Within rev-vdW-DF2, RhF$_6$ on F-precovered Rh(111) (9.9 F/nm²) (cell cross-section 1.01 nm^2) is found to have a shortest F–Rh bond length between adsorbate and surface of 2.05 angstrom and a maximum Rh–F bond distance in the adsorbate of 2.00 angstrom.